First-principles data

orthorhombic MnFe2 in Cmcm (+1.2% (100) biaxial strain) was studied in GGA-PBEsol (remark: without LO-TO splitting), where its top zone-centre optical mode equals 309 1/cm.